CsCrUS4 (P-1); r²SCAN+rVV10; magnetisation: 0.31 T
Ba3ScUS6 (R-3c); r²SCAN+rVV10; magnetisation: 0.12 T